a slab model of the tetragonal ZrO2 (001) surface (P42/nmc, free-standing, 6 cation layers) (indices for (a, b, c) = (3.6, 3.6, 5.2) Å, 2 H2O(ads) per 26 Å² on each side) was studied in r2SCAN+rVV10 (remark: not checked against measurements; the film left that phase as it relaxed, and what it became depends on the search; sensitive to the arrangement of H; the k-mesh can miss a band edge), where its ionisation energy (mean of both faces) equals 6.64 eV, its electron affinity (mean of both faces) equals 2.21 eV and its computed band gap (counting any surface states) equals 4.43 eV.
Within HSE06 on r2SCAN+rVV10 geometries, a substrate-free Hf0.5Zr0.5O2 film with a thickness of 8 cation layers, cut parallel to the (011) plane of the polar Pca21 crystal (polar axis c, Hf and Zr in alternate planes, in-plane lattice relaxed, with areas as cut, with 1 × (OH⁻ added on the positive face and H⁺ added on the negative face) per 37 Å² cell) (remark: this method missed its lab check; sensitive to the arrangement of H; the k-mesh can miss a band edge) is found to have an ionisation energy (from the bulk band edge, polarization's positive face) of 8.13 eV and an ionisation energy (from the bulk band edge, polarization's negative face) of 6.97 eV.
a freestanding HfO2 membrane with (100) faces and 6 cation layers, derived from the monoclinic P21/c polymorph (pristine surface, (1×2) cell) was studied in r2SCAN+rVV10 (remark: the same calculation in HSE06 missed its lab check; the k-mesh can miss a band edge), where its ionisation energy (from the bulk band edge, mean of both faces) equals 7.93 eV.